Calculations on Ca substituting for Mg in Ba2SrMg in P4/mmm (1 in 8) with HSE06 hybrid DFT (remark: doubtful: it includes the strain energy of another functional's geometry) yield a substitution energy of 0.35 eV.
With HSE06 hybrid DFT, we obtain for the point defect Mg_{In} in tetragonal Ca2Zn2In in No. 127 (1 of 6 replaced) a substitution energy of 0.56 eV.
With rev-vdW-DF2, we obtain for the point defect Ag_{Pt} in tetragonal Sr2PtH4 in No. 139 (1 of 5 replaced) (remark: doubtful: it includes the strain energy of another functional's geometry) a substitution energy of 1.50 eV.
With DFT (PBEsol), we obtain for Mo substituting for Ru (next to 4 Al and 4 Ti) in Ti2Ru3IrAl2 in P4/mmm (1 in 12) a substitution energy of 2.08 eV.
With SevenNet-0 (machine-learned potential), we obtain for Ni substituting for Rh in RhCo3Al4 in P4/mmm (1 in 4) a substitution energy of 0.93 eV.
Calculations on the point defect Si_{As} in orthorhombic Ga3AlP2As2 in No. 38 (1 of 8 replaced) with r2SCAN meta-GGA yield a substitution energy of 1.94 eV.
Calculations on the point defect Cd_{Bi} in cubic Zr4Bi3 in No. 220 (1 of 12 replaced) with PET-MAD-S 1.6 (machine-learned potential) yield a substitution energy of 1.02 eV.
With PET-OMat-S (machine-learned potential), we obtain for Sb substituting for Ta in D022 TaAl3 in I4/mmm (1 in 9) a substitution energy of 3.78 eV.
With optB88-vdW, we obtain for the point defect Bi_{Sn} in monoclinic YIn2SnSe4 in No. 10 (1 of 4 replaced) (remark: doubtful: it includes the strain energy of another functional's geometry) a substitution energy of 0.01 eV.
With r2SCAN+rVV10, we obtain for the point defect Ti_{Al} in A15 Mo3Al (1 of 8 replaced) a substitution energy of 0.85 eV.
With r2SCAN meta-GGA, we obtain for Nb substituting for V in VCr3 in P4/mmm (1 in 8) a substitution energy of 0.88 eV.
Calculations on Cd substituting for In in InVSe2 in P-6m2 (1 in 9) with SCAN+rVV10 (remark: doubtful: it includes the strain energy of another functional's geometry) yield a substitution energy of 0.20 eV.